Simulation summary

[WC] CSi3 (Pmmn): computed Eg = 0.00 eV
[HSE06] triclinic ordered Sc2Te1.75Se1.25 (P1, triclinic): computed Eg = 0.93 eV
[LDA] monoclinic AsP3 (Cm, monoclinic), atomically thin sheet, number of layers: 1 (remark: doubtful: it includes the strain energy of another functional's geometry): heat of formation = 0.15 eV/atom
[PET-OMat-S (machine-learned potential)] orthorhombic CaMgNi2In4 (Amm2, orthorhombic): average volume per atom = 20.7 Å³/atom
[PBEsol] tetragonal ScNi2Ag (P4/mmm, tetragonal), Hf-on-Sc substitution (Hf_Sc), 1-in-8 replacement: mean density of states in a window of roughly ±0.4 eV centred on EF = 0.495 states/eV per atom
[HSE06] rhombohedral Ca2NiCu(11-20) surface (R3m, rhombohedral), 6.1 Å thin film: mean density of states in a window of roughly ±0.2 eV centred on EF = 0.481 states/eV per atom
[LDA] Al2Cu, (010)-oriented film, ~8 Å thick ({110} of the parent cubic lattice), outermost Cu replaced by Ru: electron work function = 4.50 eV
[MACE-MPA-0+D3(BJ) (machine-learned potential)] hexagonal KLaO2 (P63/mmc, hexagonal), neutral O vacancy (V_O), pure-element reservoirs, 32-atom supercell: formation energy = 6.48 eV
[r2SCAN] Zr2CoPt (Pmc21): incompressibility = 162 GPa
[SOGGA11] tetragonal ZrPd9Sb2 (P4/mmm, tetragonal), neutral Pd vacancy (V_Pd) (site 1 of 4), periodic cell with 24 atoms: mean density of states in a window of roughly ±0.4 eV centred on EF = 0.502 states/eV per atom
[PBEsol] orthorhombic Al4PAsSb2 (Amm2, orthorhombic): heat of formation = -0.25 eV/atom
[PBEsol] orthorhombic Ti3Ru(010) surface (Immm, orthorhombic), 6.7 Å thin film: E_surf = 2.29 J m-2
[r2SCAN] tetragonal Ti2Fe2IrRhAl2 (P-4m2, tetragonal): a = 4.197 Å, lattice constant c = 5.934 Å
[PBEsol] Cs2HOCl, (010)-oriented film, thickness ≈ 9 Å, indices referred to the ordered cell: a = 6.859 Å, unit-cell parameter b = 9.048 Å, thickness d from the bottommost to the topmost atom = 9.004 Å
[HSE06] monoclinic Fe8Al2Si(001) surface (C2/m, monoclinic), 10.6 Å thin film (remark: doubtful): electron work function = 4.08 eV
[PBEsol] Lu2SiO5 (P21/c), Y substituting for Lu (site 2 of 2), 1 in 8: a = 9.042 Å, unit-cell parameter b = 6.639 Å, lattice constant c = 6.610 Å, mean dopant–neighbour distance over the 7 closest atoms = 2.296 Å, relative variation of the volume per atom = 0.173 %